Calculated properties

Crystal  Symmetry  System  measured  Method  Remark  Result
orthorhombic Ga2InP2Sb(010) surface  Imm2, No. 44  d_slab = 8.2 Å  -  HSE  -  specific surface energy 0.61 J m-2
tetragonal Al4CuTi  I4/mmm, No. 139  Li dopant on a Cu site, 1 in every 4 substituted  -  GGA-PBEsol  -  substitution energy E_sub 0.53 eV
Ag2B2SSe3  P1  -  -  M08-HX  -  computed band-gap energy 4.77 eV
cubic GaMnRh2(110) surface  Fm-3m, No. 225  d_slab = 4.2 Å  -  DFT-LDA  doubtful  total magnetic moment per atom 1.05 μ_B/atom
hexagonal C2InSnTi4  P-6m2, No. 187  -  -  PET-MAD-S 1.6 (machine-learned potential)  -  G_Hill 89.45 GPa; VRH Young's modulus 215.7 GPa; C11 244.7 GPa; C12 68.44 GPa; C13 60.38 GPa; C33 231.1 GPa
monoclinic O8P2W  C2/m, No. 12  -  -  r2SCAN+rVV10  -  cell parameter a 15.39 Å; unit-cell edge length b 5.148 Å; cell parameter along the c axis 6.902 Å
trigonal SSeZr  P3m1, No. 156  neutral S vacancy (site 4 of 4), 36 atoms/cell  -  DFT-LDA  doubtful: the moment doesn't fit the electron count, so bands are partly filled on this k-mesh  total spin moment m_s of the cell 0.870 μ_B; maximum atom-resolved spin moment 0.138 μ_B
orthorhombic CoCu5Y6(001) surface  Immm, No. 71  d_slab = 21.6 Å  -  DFT-LDA  -  computed band-gap energy 0.00 eV
orthorhombic MgSb2Sr2(110) surface  Cmc21, No. 36  d_slab = 9.2 Å  -  HSE  -  computed minimum direct band gap 1.221 eV
orthorhombic Ag2CaF8Ge(010) surface  Cmmm, No. 65  d_slab = 7.6 Å  -  DFT-LDA  doubtful: it includes the strain energy of another functional's geometry  specific surface energy 0.21 J m-2
orthorhombic CaInNSr  Cmcm, No. 63  -  -  r2SCAN+SOC  -  density of states within about 0.2 eV of the Fermi energy 0.301 states/eV per atom
Ge9C  Cm  (010) surface, 7.7 Å film  -  HSE  -  ionization potential 4.88 eV
tetragonal Al3La12Mg  P4/mmm, No. 123  -  -  GGA-PBEsol  -  density of states within about 0.4 eV of the Fermi energy 1.214 states/eV per atom
In4NP3  P3m1  (11-20) surface, 4.0 Å film  -  PBEsol+D3  -  electron affinity 3.37 eV
CoSn2  I4/mcm  Ti substituting for Co, 1 in 8  -  DFT-LDA  doubtful: it includes the strain energy of another functional's geometry  substitution energy E_sub -0.49 eV
monoclinic AlB5N6  C2, No. 5  -  -  r²SCAN  -  volume 6.6 Å3/atom
orthorhombic CoNi5Zn6(010) surface  Cmmm, No. 65  d_slab = 17.4 Å  -  GGA-PBEsol  -  specific surface energy 1.92 J m-2
orthorhombic Ag2GeTe3  Imm2, No. 44  -  Ag2GeTe3 (phase not stated): band gap 0.25 eV (thermal gap, transport)  r²SCAN  -  computed band-gap energy 0.00 eV
tetragonal AgAl6(001) surface  I4/mmm, No. 139  d_slab = 13.7 Å  -  DFT-LDA  doubtful: it includes the strain energy of another functional's geometry  specific surface energy 1.33 J m-2
tetragonal AgAl2Ti  I-4m2, No. 119  neutral Al vacancy (site 2 of 2), vs. pure elements, 36 atoms/cell  -  GGA-PBEsol  -  energy of formation 1.95 eV
hexagonal ordered Hf0.5Ti0.5N(11-20) surface  P63/mmc, No. 194  d_slab = 7.7 Å  -  r²SCAN  -  average nearest-neighbor distance 2.079 Å; separation of the film's two opposite outermost atomic planes 6.194 Å; shortest interatomic contact 1.959 Å
hexagonal CoPt2  P-62m, No. 189  Cu dopant on a Pt site (12-fold site), 1 in every 18 substituted  -  r²SCAN  -  density of states within about 0.4 eV of the Fermi energy 0.794 states/eV per atom; spin polarization near the Fermi level -59.29 %; total spin moment m_s of the cell 25.54 μ_B; maximum atom-resolved spin moment 2.305 μ_B
D03 AlV3  -  neutral Al vacancy, 32-atom cell, V-rich growth conditions  -  DFT-LDA  doubtful: it includes the strain energy of another functional's geometry  energy of formation 2.59 eV
orthorhombic ordered Hf0.5Ti2.5CN2  Pmm2, No. 25  Zr dopant on a Ti site (site 5 of 5), 1 in every 20 substituted  -  HSE  doubtful: it includes the strain energy of another functional's geometry  substitution energy E_sub 0.12 eV
hexagonal Cd3Cu2PtY3  P-62m, No. 189  -  -  DFT-LDA  -  density of states within about 0.4 eV of the Fermi energy 0.803 states/eV per atom
La2ScAlO6  P21/c  Lu substituting for Sc, 1 in 4  -  rVV10  -  computed widest DOS gap near the Fermi level E_F 4.164 eV; computed gap between the highest occupied and lowest unoccupied levels 4.164 eV
orthorhombic B4Fe2Mo(001) surface  Immm, No. 71  d_slab = 12.5 Å  -  GGA-PBEsol  -  specific surface energy 2.74 J m-2
monoclinic ordered In0.5Al0.5P0.5Sb0.5  Cm, No. 8  neutral Al vacancy (site 3 of 4), 32 atoms/cell  -  GGA-PBEsol  -  computed gap between the highest occupied and lowest unoccupied levels 0.000 eV
cubic HfMgPdPt(110) surface  F-43m, No. 216  d_slab = 11.4 Å  -  r²SCAN  doubtful  density of states within about 0.2 eV of the Fermi energy 0.561 states/eV per atom
monoclinic C2OSZr8  C2/m, No. 12  -  -  SevenNet-l3i5 (machine-learned potential)  -  bulk modulus B 125 GPa
cubic MgPtRhSc  F-43m, No. 216  -  -  GGA-PBEsol  -  density of states within about 0.2 eV of the Fermi energy 0.467 states/eV per atom; mean magnitude of the group velocity on the Fermi surface 4.200 10⁵ m/s; G_Hill 40.23 GPa; VRH Young's modulus 110.5 GPa; C11 165.0 GPa; C12 134.8 GPa
tetragonal AlAs3Ga2  I-4m2, No. 119  neutral Ga vacancy, 30 atoms/cell  -  GGA-PBEsol  doubtful: the moment doesn't fit the electron count, so bands are partly filled on this k-mesh  total spin moment m_s of the cell 0.753 μ_B; maximum atom-resolved spin moment 0.043 μ_B